Computed values

Formula; Symmetry; System; Theory; Remark; Result
BiNbO4; Cmc2_1; [010] axis strained by +2.25%, remaining dimensions unchanged; PBEsol; -; "strain energy 2.172 meV/atom; stress along the uniaxial loading direction (positive for tension) 2.173 GPa"
Sc3InN4; Pmmm; -2.4% biaxial strain in the (010) plane; PBEsol; -; "strain energy 18.89 meV/atom; average of the two in-plane principal stresses (tension taken as positive) -11.54 GPa"
α-quartz GeO2; P3_121; +1.5% isotropic strain within the (0001) plane; r2SCAN; -; "strain energy 1.391 meV/atom; average of the two in-plane principal stresses (tension taken as positive) 1.074 GPa"
Mg2Cd4TeSSe4; C2/m; -2.25% isotropic strain within the (001) plane; r2SCAN; -; "strain energy 9.102 meV/atom; average of the two in-plane principal stresses (tension taken as positive) -2.956 GPa"
Hf2GeN4; I-42d; -1.2% [001] uniaxial strain; PBEsol; -; "strain energy 1.461 meV/atom; stress along the uniaxial loading direction (positive for tension) -3.131 GPa"
TiSi4C5; I-4; +2.4% isotropic strain within the (001) plane; GFN1-xTB (tight binding); -; "strain energy 10.60 meV/atom; average of the two in-plane principal stresses (tension taken as positive) 6.189 GPa"
Li7TaO6; R3; [0001] axis strained by +2.4%, remaining dimensions unchanged; r2SCAN; -; "strain energy 3.053 meV/atom; stress along the uniaxial loading direction (positive for tension) 4.345 GPa"
orthorhombic SiS2; -; -1.5% [100] uniaxial strain; optPBE-vdW; -; "strain energy 0.167 meV/atom; stress along the uniaxial loading direction (positive for tension) -0.099 GPa"
rock-salt InAs; Fm-3m; -3% uniaxial strain along [110]; GFN1-xTB (tight binding); -; "strain energy -1.279 meV/atom; stress along the uniaxial loading direction (positive for tension) 0.354 GPa"
NaScPb2O6; R3; +1% biaxial strain in the (10-10) plane; r2SCAN; -; "strain energy 1.520 meV/atom; average of the two in-plane principal stresses (tension taken as positive) 1.821 GPa"
Cs2RbTlCl4; I4/mmm; -1% [001] uniaxial strain; r2SCAN; -; "strain energy 0.468 meV/atom; stress along the uniaxial loading direction (positive for tension) -0.392 GPa"
ordered Al0.5Ga0.5N; R3m; -1.6% isotropic strain within the (0001) plane; PBEsol; -; "strain energy 8.362 meV/atom; average of the two in-plane principal stresses (tension taken as positive) -7.854 GPa"
alpha-PbO2; Pbcn; +0.5% [100] uniaxial strain; SCAN; -; "strain energy 0.547 meV/atom; stress along the uniaxial loading direction (positive for tension) 0.621 GPa"
SrRu2S4O2; C2; +2% isotropic strain within the (001) plane; MACE-MPA-0 (machine-learned potential); doubtful: it relaxed to a cell whose proportions differ from the given one's by over 8%; "strain energy 1.333 meV/atom; average of the two in-plane principal stresses (tension taken as positive) 0.636 GPa"
Ga3Al3P2Sb4; P3m1; +1.5% [11-20] uniaxial strain; PET-OMat-S (machine-learned potential); -; "strain energy 1.332 meV/atom; stress along the uniaxial loading direction (positive for tension) 1.093 GPa"
I; P2/c; +1% biaxial strain in the (001) plane; rVV10; -; "strain energy 0.277 meV/atom; average of the two in-plane principal stresses (tension taken as positive) 0.104 GPa"